DFT-r2SCAN run on trigonal Ta₂C in P3̄m1, vacancy-mediated Ge diffusion, substituting for Ta, as a complex with a vacant Ta site finished: m_Ge at the TS = 0 μB, relaxation volume at the saddle point = -3.5 Å³, nearest germanium-carbon distance at the transition state = 2.18 Å, nearest germanium-tantalum distance at the transition state = 2.62 Å